Formula, Space group, System, Theory, Remark, Result
Si2SnGe, Cc, -, HSE06, -, calculated Eg 0.94 eV
NbSn3S8, P-3m1, at 1 GPa, HSE06+D3(BJ), -, density of electronic states g(E) within roughly 0.4 eV on either side of the Fermi level 0.254 states/eV per atom
Mg2Cd2SSe3, Amm2, -, PBEsol, -, hole effective mass (harmonic mean over directions) 0.365 m₀; GH 15.63 GPa; VRH-averaged elastic modulus E 42.58 GPa; Poisson's ratio νH in the Hill approximation 0.362; polycrystalline P-wave velocity 4.103 km/s
Ta2VCo2Mo, C2/m, -, PET-OMat-S (machine-learned potential), -, GH 76.58 GPa; VRH-averaged elastic modulus E 204.4 GPa; Poisson's ratio νH in the Hill approximation 0.335; polycrystalline P-wave velocity 5.055 km/s; transverse wave speed cT in a polycrystalline solid 2.520 km/s; Debye characteristic temperature from elastic data 346.1 K
Ti2HfSSe5, P3m1, -, rVV10, -, E_f -1.21 eV atom⁻¹
NiCoO2, R-3m, "+3.6% biaxial strain in the (0001) plane, other dimensions held", PBEsol, without LO-TO splitting, highest optical phonon frequency at Γ 673 cm^-1
ZrCaP2, R-3m, -, PET-OMAD-S (machine-learned potential), -, volume per atom 20.5 A^3/atom
nickel orthogermanate, Fd-3m, -1% biaxial strain in the (001) plane, r²SCAN, -, magnetic moment 0.57 μ_B/atom
In2AgPS2, I-4m2, on the lattice of AgIn2AsS2, evGW0@r2SCAN, -, calculated minimum direct energy gap 0.951 eV
HgAu2GeTe4, I-42m, +1% uniaxial strain along [100], HSE06, -, volume per atom 31.6 A^3/atom
RhPS, P213, -, r²SCAN, -, Poisson's ratio νH in the Hill approximation 0.226; polycrystalline P-wave velocity 7.347 km/s; transverse wave speed cT in a polycrystalline solid 4.374 km/s; Debye characteristic temperature from elastic data 583.0 K
Al5N2As3, R3m, -, PBEsol, -, volume per atom 17.3 A^3/atom
Fe2NiSi, Imm2, -, HSE06, -, volume per atom 11.3 A^3/atom
Au2Rb3CsHCl, Pm, -, r²SCAN, -, E_f -0.74 eV atom⁻¹
CuPtMo2, Pmm2, -, SevenNet-0 (machine-learned potential), -, volume per atom 14.6 A^3/atom
GaTlCu2S4, I-4, -, MACE-MPA-0 (machine-learned potential), -, E_f -0.41 eV atom⁻¹
Au4O3, I41/amd, -, MACE-MPA-0 (machine-learned potential), without LO-TO splitting, highest optical phonon frequency at Γ 538 cm^-1
monoclinic nitrogen(IV) oxide, -, -, HSE06+D3, -, lowest optical phonon frequency at Γ (imaginary shown as negative) 45.79 cm^-1
Na2FrAsSe4, I-42m, -, PET-MAD-S 1.6 (machine-learned potential), -, lowest optical phonon frequency at Γ (imaginary shown as negative) 28.69 cm^-1
orthorhombic perovskite yttrium indate, -, "+1.6% biaxial strain in the (010) plane, other dimensions held", PBEsol, -, "elastic strain energy 8.140 meV atom⁻¹; average in-plane normal stress (+ tensile, − compressive) 6.100 GPa"
Al2GaIn2As5, I-4m2, -, LDA, -, hole effective mass (harmonic mean over directions) 0.097 m₀
RbLuO2, R-3m, -, N12, -, calculated minimum direct energy gap 0.937 eV
AlGaN2, Pmmn, -3% biaxial strain in the (100) plane, r²SCAN, -, "elastic strain energy 34.80 meV atom⁻¹; average in-plane normal stress (+ tensile, − compressive) -21.72 GPa"
Hf2Mo2CN2, Imm2, on the lattice of Hf2Nb2CN2, PBEsol, -, lowest optical phonon frequency at Γ (imaginary shown as negative) 64.18 cm^-1